At the PET-OMat-S (machine-learned potential) level, Al6 Cu3 Ni1 (P3m1, trigonal) shows an energy of formation of -0.31 eV per atom.

According to mBEEF, the (100) surface of Ag2AlBSe4 (I-4) (11.5 Å film) has an electron affinity of 4.92 eV.

At the DFT-r2SCAN level, C substituting for As in Fr3Cu3As2 (R-3m) (1 in 8) shows a lattice constant a of 6.480 Å, a lattice constant c of 20.78 Å, a mean distance from the doped site to its 3 nearest neighbours of 1.858 Å and a change in volume per atom of -2.084 %.

According to rVV10, selenium-site iodine (site 2 of 3) in Ga8 S1 Se3 Te4 (P1, triclinic) (site fraction 1/6) (remark: doubtful) has a substitution energy of 0.63 eV.

According to DFT-PBEsol, the (10-10) surface of TiCrAs (P-62m) (17.0 Å film) has a net moment of 0.19 μB per atom.

At the DFT-r2SCAN level, a (100)-oriented slab of Al3 Ba1 Zn1 (t ≈ 13 Å, outermost Zn atoms replaced with Ga) shows a density of states within about 0.2 eV of the Fermi level of 0.390 states/eV per atom.

At the vdW-DF-cx level, Ag1 Ga2 Pd6 (Fmmm, orthorhombic) shows a theoretical band gap of 0.00 eV.

At the DFT-PBEsol level, Ca1 Zn5 Zr4 (P4/mmm, tetragonal) shows a volume of 18.7 Å³ per atom.

According to DFT-PBEsol, Au substituting for Pt (site 1 of 4) in V2Pt9Ag (P4/mmm) (1 in 18) has a substitution energy of 0.04 eV.

According to MS-PBEl, the (001) face of Rh2 Ru1 (I4/mmm, tetragonal) (t_film = 22.7 Å) has a work function of 4.72 eV.

At the DFT-HSE06 level, N1 Nb1 O3 Zr1 (P21, monoclinic) shows a theoretical widest gap near the Fermi level of 3.768 eV and a theoretical gap between filled and empty levels of 3.768 eV.

At the DFT-PBEsol level, Ga2 In2 S3 Se3 (R3, rhombohedral) shows a shear modulus (Hill average) of 18.31 GPa, a Young's modulus (Hill average) of 50.70 GPa, an elastic constant C11 of 116.0 GPa, an elastic constant C12 of 73.17 GPa and an elastic constant C13 of 44.58 GPa.

At the DFT-r2SCAN level, MnB3 (C2/m) shows an energy of formation of -0.17 eV per atom.

According to PET-OMat-S (machine-learned potential), Li2 Rb2 S1 Te1 (P4mm, tetragonal) has a volume of 28.5 Å³ per atom.

At the HISS level, tantalum disilicide (P3212, trigonal) shows a density of states within about 0.4 eV of the Fermi level of 0.233 states/eV per atom.

According to EAM (force field), Co2 Cu6 Ni1 Pt7 (P1, triclinic) has a shear modulus (Hill average) of 54.14 GPa, a Young's modulus (Hill average) of 147.5 GPa, a highest zone-centre vibration of the computed cell of 258.6 cm⁻¹, an energy of mixing from CoNi4Cu3 and CoPt4Cu3 in the Cm structure of -30.38 meV/atom, a Poisson's ratio (Hill average) of 0.362 and a longitudinal speed of sound in a polycrystal of 4.008 km/s.

According to HSE06@PBE, tantalum-site molybdenum (site 1 of 2) in Lu1 O8 Ta2 Y1 (C2, monoclinic) (site fraction 1/4) has a theoretical widest gap near the Fermi level of 2.655 eV, a theoretical gap between filled and empty levels of 1.928 eV, a net spin moment of the cell of 1 μB and a largest spin moment on one atom of 0.759 μB.

According to GAM, Ag1 Au2 Ba4 Cu1 O8 (I4/mmm, tetragonal) has a density of states within about 0.4 eV of the Fermi level of 0.891 states/eV per atom and an energy of mixing from Ba2CuAuO4 and Ba2AgAuO4 in the P4/mmm structure of -6.350 meV/atom.

According to rVV10, selenium-site tellurium (site 1 of 3) in Ge1 S1 Se3 Sn1 (P-1, triclinic) (site fraction 1/12) has a theoretical gap between filled and empty levels of 0.000 eV.

According to DD-RSH-CAM, K3B6O10Cl (R3m) has a theoretical widest gap near the Fermi level of 9.399 eV and a theoretical gap between filled and empty levels of 9.399 eV.

According to DFT-PBEsol, Ge1 Ni6 Zn2 (P-62m, hexagonal) has an energy of formation of -0.18 eV per atom.

According to DFT-r2SCAN, molybdenum-site iron in Mo1 Rh1 Ta1 Ti1 (F-43m, cubic) (site fraction 1/8) (remark: doubtful) has a net spin moment of the cell of 1.963 μB and a largest spin moment on one atom of 2.168 μB.

At the SG4 level, the (110) face of Al5 Ir1 Ni2 Rh2 (P4/mmm, tetragonal) (t_film = 6.2 Å) shows a density of states within about 0.2 eV of the Fermi level of 0.474 states/eV per atom.

At the PET-OMat-S (machine-learned potential) level, Co1 Ge2 Ir1 Si2 (C2/m, monoclinic) shows a volume of 15.3 Å³ per atom.